- bare Cu2O(111), surface Cu atom (bonded to O, and to Cl of the adsorbate; 0.7 Å below the adsorbate-free surface's top heavy atom; one of 3 alike) beside the adsorbed product of the step HfCl4 → HfCl3* + Cl*, coverage 0.81 per nm²: r2SCAN ΔSCF on r2SCAN+rVV10 geometries (remark: its lab check passed, but had no case like this; another termination may be more stable; the surface is metastable, as it has a lower form; the product may have lower forms; less sure, as electrons probably drifted into a level that the hole pulls down; less sure for a transition metal in a compound) ΔBE(Cu 2p3/2) vs. the substrate peak -0.09 eV, final-state contribution to the Cu 2p3/2 core-level shift relative to the substrate peak 0.20 eV
- gaseous (N,N'-diisopropylacetamidinato)copper dimer ([Cu(iPr-amd)]2), Cu atom (bonded to 2 N; one of 2 alike), molecule in isolation: r2SCAN ΔSCF on r2SCAN+rVV10 geometries (remark: its lab check passed, but lacked some of these elements; less sure for a transition metal in a compound) core-level Cu 2p3/2 binding-energy shift (relative to Cu bonded to 2 O and 2 C in gaseous Cu(hfac)(vtms)) -2.18 eV, initial-state part of the Cu 2p3/2 shift (relative to Cu bonded to 2 O and 2 C in gaseous Cu(hfac)(vtms)) -2.26 eV, final-state (screening) part of the Cu 2p3/2 shift (relative to Cu bonded to 2 O and 2 C in gaseous Cu(hfac)(vtms)) 0.08 eV